Simulation summary

PBEsol gives In2BSb3 (P-3m1) a volumetric mass density of 7.211 g/cm³, an avg. NN distance rNN of 2.867 angstrom, a lattice constant a of 3.451 angstrom, a length of lattice vector c of 13.53 angstrom and a mean distance d_avg of the 6 nearest atoms from the B site of 2.430 angstrom. PBE predicts that Cu2CdSiO4 (#164) has a volumetric mass density of 5.547 g/cm³, an avg. NN distance rNN of 1.913 angstrom, a lattice constant a of 3.095 angstrom, a length of lattice vector c of 11.97 angstrom and a mean distance d_avg of the 6 nearest atoms from the Cd site of 2.250 angstrom. PBE gives ScCoGa5 (#123) a volumetric mass density of 6.581 g/cm³, an avg. NN distance rNN of 2.576 angstrom, a lattice constant a of 4.145 angstrom, a length of lattice vector c of 6.645 angstrom and a mean distance d_avg of the 12 nearest atoms from the Sc site of 2.905 angstrom. PBEsol gives BaSrHfNbO6 (F-43m) a volumetric mass density of 7.194 g/cm³, an avg. NN distance rNN of 2.198 angstrom, a lattice constant a of 8.178 angstrom and a mean distance d_avg of the 6 nearest atoms from the Nb site of 2.019 angstrom. PBEsol gives ordered PtS1.75Te0.25 (#160) a volumetric mass density of 7.311 g/cm³, an avg. NN distance rNN of 2.394 angstrom, a lattice constant a of 7.247 angstrom, a length of lattice vector c of 16.96 angstrom and a mean distance d_avg of the 6 nearest atoms from the Pt site of 2.415 angstrom. PBEsol gives rock-salt lithium chloride a volumetric mass density of 2.173 g/cm³, an avg. NN distance rNN of 2.530 angstrom, a lattice constant a of 5.060 angstrom and a mean distance d_avg of the 6 nearest atoms from the Cl site of 2.530 angstrom. In experiments on it, the density is 2.068 g/cm³ (rock salt, 295 K, X-ray density) and a = 5.15 Å (rock salt). PBEsol gives BaCoWSnO6 (F-43m) a volumetric mass density of 7.832 g/cm³, an avg. NN distance rNN of 2.121 angstrom, a lattice constant a of 7.960 angstrom and a mean distance d_avg of the 6 nearest atoms from the Co site of 2.047 angstrom. PBE+D3(BJ) predicts that TaReS2Se2 (P3m1) has a volumetric mass density of 8.532 g/cm³, an avg. NN distance rNN of 2.467 angstrom, a lattice constant a of 3.326 angstrom, a length of lattice vector c of 11.97 angstrom and a mean distance d_avg of the 6 nearest atoms from the Ta site of 2.521 angstrom.